Computed values

According to optB86b-vdW on r2SCAN geometries, niobium diffusion by exchange with a vacancy in TiSi2 [Cmcm] (on Ti's site, paired with a vacancy of Ti, axes a < c < b) (remark: not checked against measurements; an upper bound; activation energies built on it missed their lab check) has an energy barrier for migration parallel to [100] of 5.32 eV, an upper-bound migration barrier for diffusion in the (010) plane of 5.56 eV, an upper-bound activation energy for migration in three dimensions of 7.10 eV and a highest saddle-point energy for solute jumps, relative to the most stable solute–vacancy pair of 4.34 eV. At the rev-vdW-DF2 level, an ordered monolayer of the carboxylic acid C11H5F17O2 (R-COOH → RCOO* + ½ H2, R = 1H,1H,2H,2H-perfluorodecyl) on (110) face of bare niobium (3.26 molecules per nm², 1 per cell) (remark: not checked against measurements) shows a work function of the unfunctionalized surface of 4.68 eV. At the r2SCAN+rVV10//rev-vdW-DF2 level, Cp(ads) → cyclo[CCHCHCHCH](ads) + H(ads) on the Ir(100) surface (remark: not checked against measurements) shows a ΔE_rxn (species adsorbed separately) of 0.51 eV. At the PBEsol ΔSCF on r2SCAN+rVV10 geometries level, an O atom (bonded to H and C; donating an H bond to O) of intact adsorbed HCOOH on hydroxylated β-Ga2O3(010) at a terminal OH coverage of 5.8 nm⁻² and a bridging OH coverage of 5.8 nm⁻² (coverage 0.73 per nm²) (remark: its lab check passed, but had no case like this; partly dissociated, with a bond stretched by over 18%; at best metastable, as a reacted form is lower) shows a BE(O 1s) relative to E_vac of the surface prior to adsorption (single-line experimental calibration) of 538.25 eV and a binding energy offset of the oxygen 1s photoemission peak from the substrate's own peak of 2.48 eV. At the r2SCAN meta-GGA level, the 10 non-hydroxyl O atoms (those within 4 Å of the defect) at interstitial H (charge -1; as a hydroxyl; nearest metals Zn at 2.4 Å, Zn at 2.4 Å, Zn at 2.6 Å, Zn at 2.8 Å and In at 2.9 Å) in amorphous In-Zn oxide (In:Zn = 1:5) (remark: not checked against measurements; a learned potential made the glass; it may ionize in a larger cell; metals trap two of the electrons, and in HSE06 such forms are almost never as stable as charge +1; without the cell's charged background, about 0.2 eV higher per unit of positive charge) shows a mean O 1s ΔBE (initial state, same atoms, defective minus defect-free) of 0.06 eV. According to HSE06 (relaxed in HSE06), interstitial O in amorphous In-Ga-Zn-O with an In:Ga:Zn atomic ratio of 1:4:1 (at a site where it rests at charge 0 as a peroxide ion, with O bonded to Ga at 1.94 Å, In at 2.22 Å, and O bonded to Ga at 1.93 Å, Ga at 2.27 Å) (remark: a learned potential made the glass; not checked against measurements, and a related check on crystals missed; the RPA puts such levels lower in energy; one site in one model) has a (0/2−) thermodynamic transition level below the conduction band edge of 1.69 eV. At the DD-PBE0 on HSE06 geometries level, Os on Zr's site in monoclinic ZrO2 [P21/c] (charge -3, spin 1/2, about C1 symmetry, nucleus: Zr with 7 O at 2.10 to 2.25 Å, 2.9 Å from the atom with the most spin) (remark: hardly checked against measurements for such a metal; this charge is never the stable one; the isotropic part is numerically unsure by about 3 MHz; the isotropic part lacks core polarization) shows an isotropic ⁹¹Zr HFCC of -3.63 MHz. According to r2SCAN ΔSCF on r2SCAN+rVV10 geometries, an F atom (bonded to Si of the surface; F-surface Si 1.57 Å; one of 2 alike) of reacted ClF3 (split into Cl (on Si), 2 × F (on Si) and Cl2FSi (with Cl2Si from the slab, with no bond to the surface)) on Si(111), with one Cl on each top Si atom (coverage 0.87 per nm²) (remark: other products may be lower) has a BE(F 1s) relative to E_vac of the surface prior to adsorption (single-line experimental calibration) of 692.63 eV. According to HSE06 ΔSCF on r2SCAN+rVV10 geometries, an O atom (in O2; bonded to O, and to Ge of the surface; one of 2 alike) of reacted O3 (split into O (on Ge) and O2 (on Ge)) on OH/H-terminated Ge(100)-(2×1) (one of each per dimer, all OH on the same side of the dimer row) (coverage 0.78 per nm²) (remark: not checked against measurements; other products may be lower; less sure, as electrons probably drifted into a level that the hole pulls down) has a chemical shift ΔE_b of the oxygen 1s binding energy relative to oxygen bonded to oxygen in O3 vapour of -5.48 eV. According to r2SCAN on r2SCAN+rVV10 geometries, one Xe atom in amorphous SiO2 of ordinary density, built by bond switching (at one cell's bottleneck, in a ring of 8 Si and 8 O atoms, centred 2.06 Å from the nearest atom of the undisturbed glass, closest contact Xe to O 2.81 Å) (remark: not checked against measurements; the glass is a bond-switching model) has a permeation barrier (highest point on the lowest-barrier path through the glass, relative to the free gas) of 2.88 eV and a percolation barrier for diffusion through the glass, measured from the deepest site of 2.77 eV. At the r2SCAN meta-GGA level, Al substituting for Si at the coincidence interface of tetragonal MoSi2(110) with Si-terminated 3C-SiC(111) (most stable site, one solute atom per 0.71 nm², matched at 4:9 surface cells, rotated by 0.1°, SiC strained by -2% and -2.3%) (remark: an idealized interface, with no sites tried inside the SiC) shows a r_min(Al–Si) measured from the solute of 2.56 angstrom, a r_min(Al–Mo) measured from the solute of 2.65 angstrom, a r_min(Al–C) measured from the solute of 2.86 angstrom, a q_Bader of the Al solute of 1.94 e and an atomic volume of the Al solute (Voronoi) of 14.2 Å³. According to r2SCAN molecular dynamics, a recoiling P atom in GaP [F-43m] (bonded to 4 Ga, 144-atom cell at 0 K, kicked along [-0.08 -1 -0.75], 33° from pointing at a bonded neighbour, on a line that passes 0.6 Å from the P atom 3.8 Å ahead, one trajectory after a recoil of 20.6 eV) has an excess potential energy over the defect-free crystal at t = 4 fs of 1.47 eV, an excess potential energy over the defect-free crystal at t = 5.03 fs of 2.38 eV, an excess potential energy over the defect-free crystal at t = 8.32 fs of 6.28 eV, an excess potential energy over the defect-free crystal at t = 12.14 fs of 8.50 eV, an excess potential energy over the defect-free crystal at t = 17.69 fs of 5.57 eV and an excess potential energy over the defect-free crystal at t = 26.01 fs of 7.62 eV. According to r2SCAN-D4/SMD//B3LYP-D4, wet HF + H3PO4 etching of the Si–O bond in Si(OH)2–O of the cyclic strained-SiO2 model Si(OH)2O(SiH2O), aqueous (3 further explicit waters, etchant at 1 mol/L, its parts already together, associative path) (remark: this method missed its lab check) has a ΔG_RC relative to isolated reactants (T = 25 °C) of 7.8 kJ/mol, a G_rel of the Si–F bond-forming, H-transfer transition state TS1 (25 °C, zero at separated reactants) of 13.6 kJ/mol, a free energy ΔG of the reaction intermediate referenced to infinitely separated reactants (adduct, 25 °C) of -29.2 kJ/mol and a Gibbs energy ΔG of the post-reactive complex relative to the reactants at infinite separation (25 °C) of -104.3 kJ/mol. At the B3LYP-D4/C-PCM level, transition state 2 for aqueous-phase rupture of the Si–Ge bond by F⁻ in a Si(GeH3)(OH)2-GeH3 cluster representing SiGe (no further explicit waters, etchant at 1 mol/L, associative path; at this point: Si-Ge breaks) shows an interatomic distance r(Si-Ge) for the bond to the departing group of 2.996 angstrom and an unsigned wavenumber of the imaginary mode of 80 cm^-1. At the DFT (PBEsol) level, diffusion of Zr within the plane of the Σ3 (111)/[1-10] symmetric tilt GB of FCC Cu (remark: the same calculation in r2SCAN missed its lab check) shows an excess energy of Zr on a substitutional site over the most favorable Zr configuration there of 0.00 eV and a relative energy of the substitutional Zr–vacancy pair on Cu sites, referenced to the most stable Zr state there of 0.92 eV. According to optB88-vdW//rev-vdW-DF2, O3* → O2* + O* on Rh(111) with 9.9 × 10¹⁴ O atoms/cm² present beforehand (1.01 nm² cell) (remark: not checked against measurements; the layer rearranges into a higher form than its reference, and a lower one may exist; it may split as it lands; the search may have missed a lower arrangement of the layer) has a ΔE_rxn (species adsorbed separately) of -1.50 eV.